How well do first-principles methods describe K2Hg3Sn2S8 (C2)?

Band gap
- calculated, GGA-PBEsol: 1.27 eV
- calculated, r2SCAN+D3(BJ): 1.60 eV
- calculated, PBE0@PBE: 2.89 eV
- experiment: 2.5 eV (β, monoclinic)